* MgFe₂O₄ (I4₁/amd): PBEsol+U largest local spin magnetic moment μ_spin 4.368 μB; vs experimental value: MgFe2O4 (spinel, Fd-3m): ordered moment 3.89 μB (for Fe, Fe3+ on tetrahedral A site, 14 mol% Mg on A sites, neutron diffraction)
* Na₂CrFeO₄ (Imma): PBE+U largest local spin magnetic moment μ_spin 4.270 μB
* antifluorite K₂ReBr₆, +2.4% equibiaxial strain in (001), other strain components zero: DFT (r2SCAN) (remark: not the ground state) largest local spin magnetic moment μ_spin 2.524 μB, strain-induced change in total energy 3.130 meV/atom, mean in-plane normal stress in the tension-positive convention 0.670 GPa
* TiHf₂NbO₈ (P2): hybrid DFT (HSE06) largest local spin magnetic moment μ_spin 0.783 μB
* Eu₆Os₈Zn₁₅ (Fm3̄m): PBE+U largest local spin magnetic moment μ_spin 6.710 μB
* Mn₂NiO₃ (P3̄m1): hybrid DFT (HSE06) largest local spin magnetic moment μ_spin 4.552 μB
* LiMnGeO₄ (P2₁/m): DFT (r2SCAN) largest local spin magnetic moment μ_spin 3.750 μB
* VMoSeTe₃ (P3m1): DFT (r2SCAN) largest local spin magnetic moment μ_spin 1.108 μB
* CoBrCl, two-dimensional (2D) nanosheet, isotropic in-plane strain of +0.5%: PW91 largest local spin magnetic moment μ_spin 2.473 μB, strain-induced change in total energy 0.078 meV/atom, mean normal membrane stress (tension positive) 0.243 N/m
* VFeP₂S₆ (C2), 1 GPa: DFT (r2SCAN) largest local spin magnetic moment μ_spin 3.263 μB
* MnTe (P6₃/mmc): HSEsol (remark: not the ground state) largest local spin magnetic moment μ_spin 4.137 μB; vs experimental value: MnTe (NiAs type, P63/mmc): ordered moment 5 μB (for Mn)
* YBaCuRuO₅ (P4mm), biaxially strained by +1.6% in the (001) plane: DFT-PBEsol (remark: doubtful) largest local spin magnetic moment μ_spin 0.481 μB
* Eu2Ag5Al5 (Pmmm): PBE+U largest local spin magnetic moment μ_spin 6.730 μB
* KLaCr₂O₆ (P4/mmm), 4 GPa: hybrid DFT (HSE06) largest local spin magnetic moment μ_spin 1.745 μB
* Cr₃AsO₇ (R3m): PBE+U largest local spin magnetic moment μ_spin 2.980 μB
* Sr3Fe2VO8 (P1): PBE+U largest local spin magnetic moment μ_spin 4.260 μB